According to DFT-HSE06, the (11-20) surface plane of Zn2Cd2MgSe5 [R3m, No. 160] (6.2 Å slab) has an average nearest-neighbor distance ⟨d_NN⟩ of 2.495 Å, a vertical distance between the film's topmost and bottommost nuclei of 4.724 Å and a closest atom–atom distance of 2.392 Å.

According to HSE06+D3, a 2D form of Sb3AsSe6 [P2_1/m, No. 11] (2 ML) has an average nearest-neighbor distance ⟨d_NN⟩ of 2.559 Å, a height difference Δz between the highest and lowest atoms of 22.17 Å and a mean interlayer d-spacing of 11.62 Å.

At the DFT-HSE06 level, the (11-20) surface plane of CdNa2STe [P3m1, No. 156] (9.1 Å slab) shows an average nearest-neighbor distance ⟨d_NN⟩ of 2.649 Å, a vertical distance between the film's topmost and bottommost nuclei of 7.812 Å and a closest atom–atom distance of 2.439 Å.

At the DFT-r2SCAN level, the (1 1 0) surface plane of AlNiPdTi [F-43m, No. 216] (10.6 Å slab) shows an average nearest-neighbor distance ⟨d_NN⟩ of 2.535 Å, a vertical distance between the film's topmost and bottommost nuclei of 8.596 Å and a closest atom–atom distance of 2.421 Å.

According to DFT-r2SCAN, the (1 0 0) surface plane of In2Pd [Fddd, No. 70] (8.2 Å slab) has an average nearest-neighbor distance ⟨d_NN⟩ of 2.693 Å, a vertical distance between the film's topmost and bottommost nuclei of 6.796 Å and a closest atom–atom distance of 2.641 Å.

According to DFT-HSE06, the (11-20) surface of Al5PSb4 [R3m] (6.4 Å film) has an average nearest-neighbor distance ⟨d_NN⟩ of 2.562 Å, a vertical distance between the film's topmost and bottommost nuclei of 4.908 Å and a closest atom–atom distance of 2.316 Å.

At the DFT-r2SCAN level, the (3 1 1) surface plane of Tl3Ca [Pm-3m, No. 221] (4.3 Å slab) shows an average nearest-neighbor distance ⟨d_NN⟩ of 3.281 Å, a vertical distance between the film's topmost and bottommost nuclei of 3.170 Å and a closest atom–atom distance of 3.180 Å.

According to DFT-r2SCAN, the (11-20) surface of Y2PTe [R-3m] (4.1 Å film) has an average nearest-neighbor distance ⟨d_NN⟩ of 2.721 Å, a vertical distance between the film's topmost and bottommost nuclei of 2.944 Å and a closest atom–atom distance of 2.631 Å.

According to DFT-PBEsol, a (10-10)-oriented film of Ag5Pt (~13 Å slab cut parallel to {11-20} of the hexagonal parent structure, with Hg occupying the outermost Ag sites) has an average nearest-neighbor distance ⟨d_NN⟩ of 2.797 Å, a height difference Δz between the highest and lowest atoms of 11.58 Å and a first-neighbor distance from a substitutional site to the film's host atoms of 2.770 Å.

According to DFT-r2SCAN, the (100) surface of Ag2CuSn [Pmmn] (4.6 Å film) has an average nearest-neighbor distance ⟨d_NN⟩ of 2.780 Å, a vertical distance between the film's topmost and bottommost nuclei of 2.676 Å and a closest atom–atom distance of 2.770 Å.

According to DFT-r2SCAN, the (11-20) surface plane of Ga2In2N3As [P3m1, No. 156] (3.5 Å slab) has an average nearest-neighbor distance ⟨d_NN⟩ of 1.957 Å, a vertical distance between the film's topmost and bottommost nuclei of 3.149 Å and a closest atom–atom distance of 1.830 Å.

According to DFT-r2SCAN, the (1 1 0) surface plane of Cr3V5 [P4/mmm, No. 123] (4.1 Å slab) has an average nearest-neighbor distance ⟨d_NN⟩ of 2.298 Å, a vertical distance between the film's topmost and bottommost nuclei of 1.893 Å and a closest atom–atom distance of 2.291 Å.

At the DFT-r2SCAN level, the (0 0 1) surface plane of Co3Si [Cmcm, No. 63] (5.5 Å slab) shows an average nearest-neighbor distance ⟨d_NN⟩ of 2.380 Å, a vertical distance between the film's topmost and bottommost nuclei of 3.832 Å and a closest atom–atom distance of 2.359 Å.

According to DFT-r2SCAN, the (110) surface of Hf5MoFe4 [P4/mmm] (8.8 Å film) has an average nearest-neighbor distance ⟨d_NN⟩ of 2.697 Å, a vertical distance between the film's topmost and bottommost nuclei of 6.875 Å and a closest atom–atom distance of 2.673 Å.

According to DFT-r2SCAN, the (0 1 0) surface plane of PbCdAsP [Cc, No. 9] (12.9 Å slab) has an average nearest-neighbor distance ⟨d_NN⟩ of 2.593 Å, a vertical distance between the film's topmost and bottommost nuclei of 11.49 Å and a closest atom–atom distance of 2.519 Å.

At the DFT-r2SCAN level, the (10-10) surface plane of In3AuNi2Y3 [P-62m, No. 189] (6.5 Å slab) shows an average nearest-neighbor distance ⟨d_NN⟩ of 2.731 Å, a vertical distance between the film's topmost and bottommost nuclei of 5.030 Å and a closest atom–atom distance of 2.609 Å.

At the DFT-r2SCAN level, the (11-20) surface of ZnSn2Bi [R3m] (4.4 Å film) shows an average nearest-neighbor distance ⟨d_NN⟩ of 2.729 Å, a vertical distance between the film's topmost and bottommost nuclei of 3.262 Å and a closest atom–atom distance of 2.692 Å.

According to DFT-r2SCAN, the (1 1 0) surface plane of NiPt2Fe3 [P4/mmm, No. 123] (11.2 Å slab) has an average nearest-neighbor distance ⟨d_NN⟩ of 2.527 Å, a vertical distance between the film's topmost and bottommost nuclei of 9.573 Å and a closest atom–atom distance of 2.385 Å.

At the DFT-PBEsol level, the (101) surface of Li6S2Se [I4/mmm] (4.0 Å film) shows an average nearest-neighbor distance ⟨d_NN⟩ of 2.399 Å, a vertical distance between the film's topmost and bottommost nuclei of 3.119 Å and a closest atom–atom distance of 2.362 Å.

At the DFT-r2SCAN level, the (0 1 0) surface plane of Bi2Sr2O2Se3 [C2/m, No. 12] (8.1 Å slab) shows an average nearest-neighbor distance ⟨d_NN⟩ of 2.357 Å, a vertical distance between the film's topmost and bottommost nuclei of 6.486 Å and a closest atom–atom distance of 2.048 Å.

At the DFT-PBEsol level, the (1 1 0) surface plane of FeVTa2 [P4/mmm, No. 123] (8.7 Å slab) shows an average nearest-neighbor distance ⟨d_NN⟩ of 2.554 Å, a vertical distance between the film's topmost and bottommost nuclei of 6.466 Å and a closest atom–atom distance of 2.447 Å.

At the DFT-r2SCAN level, the (1 1 0) surface plane of Ag2AuPt [Pmm2, No. 25] (4.6 Å slab) shows an average nearest-neighbor distance ⟨d_NN⟩ of 2.793 Å, a vertical distance between the film's topmost and bottommost nuclei of 2.488 Å and a closest atom–atom distance of 2.626 Å.

At the DFT-r2SCAN level, the (1 1 0) surface plane of In2Ir3V [P4/mmm, No. 123] (8.2 Å slab) shows an average nearest-neighbor distance ⟨d_NN⟩ of 2.620 Å, a vertical distance between the film's topmost and bottommost nuclei of 7.032 Å and a closest atom–atom distance of 2.431 Å.

According to DFT-r2SCAN, the (11-20) surface plane of Ni2PtCo4 [R3m, No. 160] (6.4 Å slab) has an average nearest-neighbor distance ⟨d_NN⟩ of 2.376 Å, a vertical distance between the film's topmost and bottommost nuclei of 5.469 Å and a closest atom–atom distance of 2.294 Å.